## W2Ir5Pt [Amm2], 193Ir Mössbauer spectrum
r²SCAN results
mean isomer shift against Ir metal: 0.30 mm/s

## RhBi2 [#12]
r2SCAN+rVV10 results
permittivity at 633 nm (ε1): 0.15
permittivity at 633 nm (ε2): 27

## Sr8Mg [#139]
r²SCAN results
remark: metallic, and in good metals electrons carry most of the heat
bulk over shear modulus: 1.72
longitudinal sound speed: 2.98 km/s
transverse sound speed: 1.71 km/s
mean sound speed: 1.90 km/s
Debye temperature: 151 K
minimum lattice thermal conductivity: 0.26 W/(m K)

## UTa2O8 [#12]
r²SCAN results
hole mass (at 9° from the normal to the bc plane): 2.6 m_e
hole mass (along b): 5.4 m_e
hole mass (at 9° from c): 6.4 m_e

## BaSrCdSbP [#36]
r2SCAN+rVV10 results
mean Bader charge (Ba): 1.33 e
mean Bader charge (Sr): 1.39 e
mean Bader charge (Cd): 0.24 e
mean Bader charge (Sb): -1.47 e
mean Bader charge (P): -1.49 e

## C9H7N5 [#2]
HSE results
calculated band gap: 4.7 eV

## LiSb2F7 [Pnma]
r2SCAN+rVV10 results
field gradient Vzz (Li): 0.075 ×10²¹ V/m²
field gradient's asymmetry (Li): 0.94
quadrupole coupling size (Li): 0.072 MHz
highest NQR line (Li): 0.041 MHz
field gradient Vzz (Sb): -36.0 ×10²¹ V/m²
field gradient's asymmetry (Sb): 0.01

## ScNb2B6 [#191]
r²SCAN results
remark: metallic, and in good metals electrons carry most of the heat
electronic thermal conductivity by Wiedemann Franz at 300 K: 93 W/(m K)
bulk over shear modulus: 1.12
longitudinal sound speed: 9.97 km/s
transverse sound speed: 6.36 km/s
mean sound speed: 6.99 km/s
Debye temperature: 988 K
minimum lattice thermal conductivity: 2.8 W/(m K)

## orthorhombic YbCoO3
r2SCAN+U results
sizes of spin moments (with spin-orbit coupling, Yb): 0.87 μB
net spin moment (with spin-orbit coupling): 0.92 μB per formula unit

## CrRhZnGa [F-43m]
r²SCAN results
interband ε2 (3 eV): 11
interband ε2 (5 eV): 8.1

## ScZrRuAl [P4mm]
r²SCAN results
mean Bader charge (Sc): 1.46 e
mean Bader charge (Zr): 1.26 e
mean Bader charge (Ru): -1.78 e
mean Bader charge (Al): -0.94 e

## SrNi3Ge2 [P63/mmc]
r²SCAN results
volume: 17 Å³ per atom